First-principles data

Within r²SCAN+rVV10, a shorted capacitor of wurtzite Al0.67Sc0.33N (0001) on Pt(111) and under Au(111) (8 cation planes thick, ordered alloy with zigzag chains of the rarer cation, fcc Pt and fcc Au strained to fit the film, abrupt single-domain model) (remark: not checked against measurements) is found to have a lower principal strain of the bottom electrode to fit the film (positive if tensile) of 1.3 %, a higher principal strain of the bottom electrode to fit the film (positive if tensile) of 1.8 %, a lower principal strain of the top electrode to fit the film (positive if tensile) of -3.1 % and a higher principal strain of the top electrode to fit the film (positive if tensile) of -2.6 %.